Calculated properties

crystal & symmetry & theory & electron effective mass [electron masses] \\
\hline
RbLiPdCl6 & P312 & r²SCAN+rVV10 & 9.30 \\
monoclinic potassium tetrafluoromanganate(III) & P2$_{1}$/c, #14 & r²SCAN+U & 11.00 \\
orthorhombic barium zincate & Cmcm, #63 & r2SCAN meta-GGA & 0.37 \\
monoclinic CrMnY$_{2}$O$_{6}$ & P2$_{1}$/c, #14 & r²SCAN+U & 8.00 \\
orthorhombic FrZnCmSe$_{3}$ & Cmcm, #63 & r²SCAN+rVV10 & 0.45 \\
orthorhombic Sr$_{4}$Sb$_{2}$S & Cmce, #64 & r²SCAN+rVV10 & 0.41 \\
Cs2Mg3S4 & Ibam & r²SCAN+rVV10 & 0.50 \\
rhombohedral CrTlLi$_{2}$Br$_{6}$ & R3, #146 & r²SCAN+U+rVV10 & 2.40 \\
FeSnF4 & P21/c & r²SCAN+U & 0.64 \\
NaLi2Bi & Fm-3m & r2SCAN meta-GGA & 0.27 \\
triclinic C$_{13}$H$_{7}$ClF$_{3}$NO$_{2}$S & P-1, #2 & r²SCAN+rVV10 & 7.10 \\
CoAsO2Cl & P21/m & r²SCAN+U & 30.00 \\